When the dilute limit of Pd doping in rutile RuO$_2$ is calculated with r²SCAN (remark: it replaces Ru), the solution energy at the solubility limit is 0.54 eV, the volume change ΔV is 0.9 Å³ per solute atom and the impurity magnetic moment is 0.1 μB.

We ran r²SCAN with HSE06 band edges on Li on Mg's site in MgBeSe2 in I-42d (remark: further charges may be stable) and found that its emission FWHM at 300 K for electron capture in charge state 0 is 0.42 eV.